ωB97X-D3(BJ) predicts that gaseous MnMe(CO) (name: carbonyl(methyl)manganese) (remark: a structure keeps a stray imaginary mode) has a Hirshfeld partial charge on manganese of 0.41 e, a Hirshfeld fragment charge of the CH3 ligand of -0.27 e, a Hirshfeld fragment charge of CO of -0.15 e, a Hirshfeld ρ_s(Mn) of 4.30, a spin population on the CH₃ ligand from Hirshfeld analysis of 0.04 and a Hirshfeld spin population on the carbonyl ligand of -0.34. ωB97X-D3(BJ) gives gaseous Mn(OH)⁺ (sextet, cation of: hydroxomanganese) a Hirshfeld partial charge on manganese of 1.12 e, a charge on the hydroxy group from Hirshfeld population analysis of -0.12 e, a Hirshfeld ρ_s(Mn) of 4.73 and an unpaired spin population on the hydroxyl ligand from Hirshfeld analysis of 0.27. ωB97X-D3(BJ) gives gaseous Mn(OH)2 (name: dihydroxomanganese) a Hirshfeld partial charge on manganese of 0.60 e, a Hirshfeld (stockholder) charge on each hydroxo group of -0.30 e, a Hirshfeld ρ_s(Mn) of 4.74 and a Hirshfeld spin population per hydroxo ligand of 0.13. ωB97X-D3(BJ) predicts that gaseous MnCl(CO)3⁺ (sextet, cation of: tricarbonylchloromanganese) has a Hirshfeld partial charge on manganese of 0.44 e, a Hirshfeld partial charge on chlorine of -0.21 e, a net charge on each carbonyl ligand from Hirshfeld population analysis of 0.26 e, a Hirshfeld ρ_s(Mn) of 4.54, a Hirshfeld ρ_s(Cl) of 0.22 and a net spin population on each carbon monoxide ligand by Hirshfeld partitioning of 0.08. ωB97X-D3(BJ) gives gaseous MnO2Cl⁻ (quartet, anion of: chlorodioxomanganese) (remark: a ground state's spin is unsure) a Hirshfeld partial charge on manganese of 0.32 e, a charge on each oxygen atom by Hirshfeld partitioning of -0.48 e, a Hirshfeld partial charge on chlorine of -0.36 e, a Hirshfeld ρ_s(Mn) of 2.78, a Hirshfeld atomic spin population of each O of 0.09 and a Hirshfeld ρ_s(Cl) of 0.05. ωB97X-D3(BJ) predicts that gaseous MnOF⁻ (sextet, anion of: fluorooxomanganese) has a Hirshfeld partial charge on manganese of 0.16 e, a Hirshfeld partial charge on oxygen of -0.70 e, a Hirshfeld partial charge on fluorine of -0.46 e, a Hirshfeld ρ_s(Mn) of 4.71, a Hirshfeld ρ_s(O) of 0.20 and a Hirshfeld ρ_s(F) of 0.08. ωB97X-D3(BJ) gives gaseous MnI(CO)5⁺ (doublet, cation of: pentacarbonyliodomanganese) a Hirshfeld partial charge on manganese of 0.03 e, a Hirshfeld partial charge on iodine of 0.10 e, a least positive Hirshfeld partial charge among the CO ligands of 0.17 e, a highest sum of the C and O Hirshfeld charges within one carbonyl ligand of 0.21 e, a Hirshfeld ρ_s(Mn) of 0.76 and a Hirshfeld ρ_s(I) of 0.28. ωB97X-D3(BJ) predicts that gaseous Mn(allyl)2 (name: bis(allyl)manganese) (remark: a ground state's spin is unsure) has a Hirshfeld partial charge on manganese of 0.25 e, a least positive Hirshfeld charge on one allyl ligand of -0.17 e, a most positive Hirshfeld charge on one allyl ligand of -0.08 e, a Hirshfeld ρ_s(Mn) of 3.10, a lowest Hirshfeld spin population on one allyl ligand of -0.11 and a highest Hirshfeld spin population on one allyl ligand of 0. ωB97X-D3(BJ) gives gaseous MnI(CO)⁻ (quartet, anion of: carbonyliodomanganese) a Hirshfeld partial charge on manganese of 0.01 e, a Hirshfeld partial charge on iodine of -0.45 e, a Hirshfeld fragment charge of CO of -0.55 e, a Hirshfeld ρ_s(Mn) of 3.65, a Hirshfeld ρ_s(I) of 0.07 and a Hirshfeld spin population on the carbonyl ligand of -0.72. ωB97X-D3(BJ) predicts that gaseous MnF⁻ (sextet, anion of: manganese monofluoride) has a Hirshfeld partial charge on manganese of -0.54 e, a Hirshfeld partial charge on fluorine of -0.46 e, a Hirshfeld ρ_s(Mn) of 4.90 and a Hirshfeld ρ_s(F) of 0.10. ωB97X-D3(BJ) gives gaseous Mn(allyl)⁻ (sextet, anion of: (allyl)manganese) a Hirshfeld partial charge on manganese of -0.38 e, a Hirshfeld charge of the allyl group of -0.62 e, a Hirshfeld ρ_s(Mn) of 4.92 and a Hirshfeld spin population on the allyl ligand of 0.08. ωB97X-D3(BJ) gives gaseous MnO3Cl⁺ (doublet, rearranged, cation of: chlorotrioxomanganese) a Hirshfeld partial charge on manganese of 0.63 e, a Hirshfeld q_min(O) of -0.02 e, a maximum Hirshfeld partial charge among the O atoms of 0.13 e, a Hirshfeld partial charge on chlorine of 0.14 e, a Hirshfeld ρ_s(Mn) of -0.27 and a minimum Hirshfeld atomic spin population ρ_s(O) of -0.02.